Simulation summary

Compound	Symmetry	System	Functional	Density of states within about 0.4 eV of the Fermi energy [states/eV per atom]
Nb$_5$GaSn$_2$	C2/c	neutral Nb vacancy (VNb) (15-fold site), calculated in a cell of 32 atoms	DFT (PBEsol)	0.647